Computed values

When Au₈Ge₅P₁₁ (space group #1) is calculated with r2SCAN, the total magnetic moment per atom is 0.00 μ_B/atom.

When GaVO₄ (gallium vanadate) (space group #63) is calculated with r2SCAN+U+rVV10, the total magnetic moment per atom is 0.00 μ_B/atom.

When KSiAsTe (space group #14) is calculated with r2SCAN, the total magnetic moment per atom is 0.00 μ_B/atom.

We ran r2SCAN+rVV10 on Mo₃As₅Te₂ (space group #139) and found that its total magnetic moment per atom is 0.00 μ_B/atom.

We ran r2SCAN+rVV10 on HfZr₃TiTcSe₁₂ (space group #1) and found that its total magnetic moment per atom is 0.00 μ_B/atom.

We ran r2SCAN on AgSbTeO₆ (space group #163) and found that its total magnetic moment per atom is 0.00 μ_B/atom.

We ran r2SCANh on Ba₆SrPdSn₈O₂₄ (space group #38) and found that its total magnetic moment per atom is 0.00 μ_B/atom.

We ran r2SCAN on Ta₆W₇InSb₂ (space group #123) and found that its total magnetic moment per atom is 0.00 μ_B/atom.

We ran r2SCAN on BaLa₁₂Sn₂TcO₂₄ (space group #148) (remark: the magnetic order is undecided) and found that its total magnetic moment per atom is 0.03 μ_B/atom.

We ran r2SCAN on TaNi₄Bi (space group #129) and found that its total magnetic moment per atom is 0.00 μ_B/atom.

When Ni₅Zn₃Ga₂ (space group #65) is calculated with r2SCAN, the total magnetic moment per atom is 0.00 μ_B/atom.

When NaGaO₂ (sodium gallate) (space group #227) is calculated with r2SCAN+rVV10, the total magnetic moment per atom is 0.00 μ_B/atom.

When As₂P₂S₇ (space group #14) is calculated with r2SCAN+rVV10, the total magnetic moment per atom is 0.00 μ_B/atom.

When ThTaN₃ (space group #62) is calculated with r2SCAN, the total magnetic moment per atom is 0.00 μ_B/atom.

When Cs₂ZnSe₂ (space group #12) is calculated with r2SCAN+rVV10, the total magnetic moment per atom is 0.00 μ_B/atom.

We ran r2SCAN+rVV10 on NaCaMgZrCo₃Si₃ (space group #129) and found that its total magnetic moment per atom is 0.00 μ_B/atom.